Formula & Space group & System & Functional & Remark & Result & expt. \\
\hline
BaPd2Sb2 & P4/nmm & - & r²SCAN & - & ρ 8.03 g/cm3; decomposition energy ΔE$_{d}$ (compound minus competing phases) -32 meV atom⁻¹; energy of cohesion 3.93 eV/atom; density of states at the Fermi level 0.51 per eV per atom & - \\
ZnAlSbTe & R3m & - & r2SCAN+rVV10 & - & ΔH$_{f}$ -0.38 eV/atom & - \\
YScTe$_{3}$Se & P$\bar{1}$ & temperature: 600, bands: hse06, carriers: electrons, doping: 19 & strained cells' levels (r2SCAN, without spin-orbit coupling) & - & deformation potential constant E$_{1}$ for electrons 7.7 eV & - \\
Pd$_{4}$CdSi$_{3}$ & Pmn2$_{1}$ & spin-orbit: if heavy & r²SCAN & - & ρ(300 K) for 8 nm × 8 nm wire (r2SCAN, SOC-corrected where applicable) 49.6 μΩ-cm & - \\
SrAgAl$_{4}$Si$_{2}$ & R$\bar{3}$m & - & r²SCAN & - & rigidity modulus 42 GPa; Young's modulus of elasticity 105 GPa & - \\
ZnSnO2 & Pbca & (100) surface & r²SCAN & - & E$_{vac}$ − E$_{VBM}$ 5.65 eV & - \\
2H-SiC (21$\bar{3}$0) surface & P6$_{3}$mc & - & r2SCAN+rVV10 & - & E$_{surf}$ 3.07 J/m^2 & SiC (hexagonal, P63mc): mean surface energy = 3 J/m² \\
SbSe & P2$_{1}$/m & temperature: 300 & Boltzmann equation in r2SCAN+rVV10 & - & r2SCAN BTE lattice thermal conductivity at 300 K, averaged over x, y and z 1.47 W/mK; minimum principal component of κ$_{ph}$(300 K) from the BTE at the r²SCAN level 0.58 W/mK; lattice thermal conductivity anisotropy ratio κ$_{max}$/κ$_{min}$ at 300 K (BTE, r2SCAN) 4.89; mean ratio of phonon line width to phonon frequency at 300 K (DFT-BTE, r2SCAN) 5.16 %; off-diagonal share of the lattice thermal conductivity at 300 K from r2SCAN Boltzmann transport 9.59 % & - \\
Mg$_{2}$ZnN$_{2}$ & I4/mmm & temperature: 300, grain: 20 & r²SCAN & - & lattice thermal conductivity along the c axis at 300 K (BTE, r2SCAN) 45.04 W/mK & - \\
K$_{12}$Pr$_{10}$Se$_{3}$S$_{20}$ & P2 & gap: HSE06, wavelength: 589, thickness: 500 & an independent-particle absorption spectrum (r2SCAN+rVV10, shifted to HSE06's gap) & 4f levels left out & calculated blueshift of the optical absorption onset from the electronic band gap 0.30 eV; index of refraction at 589 nm 2.37; optical birefringence at 589 nm 0.371 & - \\
CaGaC$_{3}$ & P6/mmm & spin-orbit: if heavy & phonons alone in r2SCAN, at 300 K & - & intrinsic (phonon-limited) resistivity ρ at 300 K 12.01 μΩ-cm; electronic mean free path ℓ at T = 300 K from r²SCAN, with any spin–orbit coupling correction included 20.3 nm & - \\
ScW$_{2}$B$_{6}$ & R$\bar{3}$m & - & r2SCAN, with independent particles & - & imaginary part of the film's refractive index at 193 nm 1.81; n$_{film}$(193 nm) 2.26; thickness needed to block 193 nm light to OD 3 58 nm & - \\
RbB$_{2}$AsO$_{6}$ (010) surface & Pna2$_{1}$ & - & r²SCAN & - & E$_{surf}$ 0.35 J/m^2 & - \\
Al$_{2}$CTe & Pna2$_{1}$ & - & HSE & - & calculated E$_{gap}$ 2.24 eV & - \\
SiS$_{2}$F$_{12}$ (0001) surface & R$\bar{3}$m & - & r2SCAN+rVV10 & - & E$_{vac}$ − E$_{VBM}$ 7.97 eV & - \\
Sb4Te5 & P-3m1 & - & vdW-DF-cx & - & ΔH$_{f}$ -0.04 eV/atom & - \\
B$_{9}$C$_{2}$N$_{9}$ & P1 & - & rev-vdW-DF2 & - & net magnetic moment μ 0.00 Bohr magnetons per atom & - \\
Cu3SiS4 & I-42m & - & r²SCAN & - & difference in %R between polarizations (λ = 555 nm) 1 points & - \\
Gd$_{2}$CuTiO$_{6}$ & P2$_{1}$/m & - & r2SCAN, with HSE06's ε∞ & - & static dielectric constant κ 34.5 & - \\
SrCoSi$_{3}$ & I4mm & - & r²SCAN & - & mean atomic volume 16.8 A^3/atom & - \\
TiGe$_{3}$O$_{8}$ & Cmmm & - & G₀W₀@r2SCAN (with r2SCAN's spin-orbit coupling added) & - & calculated lowest direct G₀W₀ quasiparticle gap including SOC 4.33 eV; calculated energy of the minimum direct gap above E$_{g}$ in G₀W₀ with SO coupling 0.22 eV & - \\
V$_{2}$Ir$_{2}$Ge$_{7}$Si$_{2}$ (101) surface & Imm2 & - & r²SCAN & may be polar & E$_{surf}$ 1.43 J/m^2 & - \\
orthorhombic GdTiO$_{3}$ & - & - & r2SCAN+U & - & rigidity modulus 76 GPa; Young's modulus of elasticity 200 GPa & - \\
CsAuP & Cmce & temperature: 300 & r2SCAN+rVV10 & - & κ$_{L}$ along the highest-κ direction at 300 K (r2SCAN, BTE) 2.53 W/mK; isotopically pure average lattice thermal conductivity at 300 K (r2SCAN, BTE) 1.85 W/mK; relative weight of four-phonon processes in the scattering of heat-conducting phonons at 300 K (r2SCAN Boltzmann transport) 13.2 %; κ-weighted median phonon MFP (r2SCAN, BTE, 300 K) 12.1 nm; BTE-calculated LTC along the a axis at 300 K using r2SCAN 2.10 W/mK; phonon thermal conductivity along b at 300 K from r²SCAN Boltzmann transport calculations 0.92 W/mK & - \\